DFT results

Sr7Ti2Ta4O21 (R32), NSP calculation
functional: DFT (r2SCAN)
density: 6.68 g/cc
cohesive energy E_c: 6.69 eV atom⁻¹

MnFeSnSe3 (Pm)
functional: r2SCAN+rVV10
density: 5.60 g/cc
decomposition energy (negative if stable): 73 meV per atom
cohesive energy E_c: 3.85 eV atom⁻¹
N(E_F): 0.31 per eV per atom

Ga5Si (P2/m)
functional: DFT (r2SCAN)
density: 5.35 g/cc
decomposition energy (negative if stable): 45 meV per atom
cohesive energy E_c: 3.10 eV atom⁻¹
N(E_F): 0.24 per eV per atom

MoTc2B2 (C2/m)
functional: DFT (PBEsol)
density: 9.67 g/cc
decomposition energy (negative if stable): 27 meV per atom
N(E_F): 0.52 per eV per atom